DFT results

r²SCAN predicts that an isolated Cu solute atom in SrZr2CN2 in P-3m1 has a ΔH_sol(Cu) of 2.26 eV, a solution energy of Cu at the solubility limit of 2.41 eV, a misfit volume of Cu of 11.2 Å3 and a change in heat of solution ΔH_sol on going from the elemental reference to saturation of 0.15 eV.
r²SCAN+rVV10 gives ordered GeTe0.25Se0.75 in Pmn21 a calculated band gap of 0.67 eV.
r²SCAN, harmonic gives La4Bi2MgO4 in I4/mmm a r2SCAN-calculated lowest optical vibrational frequency at Γ (minus sign for imaginary modes) of 32 cm^-1, a highest q = 0 phonon frequency from the analytic part of the r2SCAN dynamical matrix of 495 cm^-1, a lowest r2SCAN phonon frequency at zone-boundary points q = G/2 (negative if imaginary) of -31 cm^-1, a phonon ω_min (r2SCAN, negative if imaginary, else 0) of -31 cm^-1 and a maximum phonon frequency (r2SCAN) of 523 cm^-1.
HSE06 gives ilmenite-type nickel titanate a ΔHf of -2.53 eV/atom. As measured, NiTiO3 (R-3) has a formation enthalpy of -1202.4 kJ/mol (298 K).
r²SCAN+U gives ordered KFeSn0.5Si2.5O8 in P1 an average volume per atom of 15.2 Å3/atom.
r²SCAN+rVV10 predicts that the (01-14) surface of AgAu2TaTe4 in P3m1 has a surface energy per unit area of 0.31 J/m².
DD-RSH-CAM with spin-orbit coupling predicts that LaCuTeSe in P3m1 has a calculated Eg^dir − Eg (DD-RSH-CAM) of 0.75 eV.
r²SCAN gives a neutral vacant sulfur site (Va_S) in NaSr3CdAsS3 in R3m a vacancy-induced change in total magnetic moment of 0.00 μB.
r²SCAN gives the (0001) surface of TiNi3-type ThPd3 a surface energy per unit area of 1.28 J/m².
r²SCAN gives hexagonal La2O2S in P-3m1 a calculated band gap of 3.38 eV.
r²SCAN gives TiAg2Au in P4/nmm a G of 38 GPa and a Young modulus of 102 GPa.
r²SCAN+D4 gives TaMoTe4 in Pmn21 a ΔHf of -0.37 eV/atom.
r²SCAN+rVV10 gives the (0001) surface of Hf6C5Sb2 in R-3m a workfunction of 4.81 eV.
r²SCAN predicts that the (101) surface of BiMg16Sb7N24 in Pm (remark: may be polar) has a surface energy per unit area of 1.60 J/m².
HSE06 predicts that Mg9Ni6Ga4O21 in P1 has a calculated minimum direct band gap of 4.82 eV, a ρ of 5.16 g/cm3 and an energy relative to competing phases of 46 meV/atom.
PBEsol gives Mg2CdF6 in P-31m an average volume per atom of 12.3 Å3/atom.
r²SCAN+U+rVV10 predicts that CaMo2F14 in R-3 has a magnetization M of 0.00 μ_B/atom.
r²SCAN gives the (100) surface of Ca2ThMoO4(PO4)2 in I41/amd an E_vac − E_VBM of 7.33 eV.
the study of a defect (r²SCAN, against HSE06's band edges) gives an arsenic dopant on a selenium site (As_Se) in LiCuAl2Se2S2 in C2 a ΔHf of the defect at EF = E_VBM + Eg/2 in its most favorable growth limit of 1.06 eV.
the study of a defect (r²SCAN, against HSE06's band edges) predicts that interstitial H in CaIn2P2 in P-6m2 has a ΔHf of the defect at EF = E_VBM + Eg/2 in its most favorable growth limit of 1.81 eV.
r²SCAN predicts that Mg11Cd6InSe6S12 in P1 has a magnetization M of 0.00 μ_B/atom.
r²SCAN+rVV10, with faces that a learned potential relaxed and DFT didn't predicts that Cs2RbPd3In5 in P-3m1 has a formation energy of a 5 nm nanoparticle from MLIP-relaxed slabs (no DFT relaxation) of -0.272 eV/atom.
r²SCAN gives MnTiO4 in Cmmm a calculated band gap of 0.80 eV.
r²SCAN+U predicts that NiSn2F6 in Pa-3 has a largest atom-resolved magnetic moment of 1.75 μB, a saturation magnetic polarisation Js of 0.00 T and a lowest energy among non-FM spin configurations, referenced to FM of -1 meV per magnetic atom.